Simulation summary

Task: estimate the DFT-r2SCAN result for B4AsP3 [P3m1].
Answer: total magnetic moment per atom 0.0 Bohr magnetons per atom

Task: estimate the VASP (PBE) and PyCCE result for the diamond NV⁻ colour centre with germanium in the cap position, strain components of +2%, +2% and +2% and an isotope fraction of 0.8% C-13.
Answer: isotropic ¹³C hyperfine coupling constant A_iso at C1 91.6 MHz, mean number of nuclear memory spins per centre 0.232 and FID time T2* 3.13 µs

Q: What does r2SCAN+rVV10 give for RbYS2 [P-3m1]?
A: The ΔEf is -2.1 eV per atom.

Q: What does HSE (25% exact exchange, 33% in cubic BN) give for Be-doped BAs (10^19.25 cm⁻³) grown at 900 °C with an anion share of 1?
A: The acceptor ionisation energy is 0.0488 eV.

Task: estimate the DFT-PBE result for Sr2Ir [I4/mcm].
Answer: total magnetic moment per atom 0.0 Bohr magnetons per atom

Q: What does DFT-r2SCAN give for CaLaSi [P63/mmc]?
A: The theoretical density is 4.21 g/cc, the E_coh is 4.02 eV per atom and the total density of states (TDOS) at EF is 0.618 per eV per atom.

Q: What does DFT-PBE give for the (11-21) surface of BaSi2 [P6/mmm]?
A: The surface energy per unit area is 0.4 J m⁻².

Task: estimate the r2SCAN+rVV10 result for MgCd4Cl10 [R-3m].
Answer: ΔEf -1.6 eV per atom